{"formula": "gas-phase dissociation AlF3(OMe2) → AlF2(OMe2) + F", "xc": "B2GP-PLYP-D3(BJ)//ωB97X-D3(BJ)", "remark": "not checked against measurements", "dissociation energy at 0 K [eV]": 7.10}
{"formula": "gas-phase reaction WF6 + Si(OH)2(OSiH3)2 → W(OSi(OH)(OSiH3)2)F5 + HF", "case": "second reactant: a molecular model of a geminal silanol; surface modeled: silica", "xc": "PBE0-D3(BJ)//ωB97X-D3(BJ)", "remark": "not checked against measurements", "H(products) − H(reactants) at 298 K [kJ mol⁻¹]": -16.6}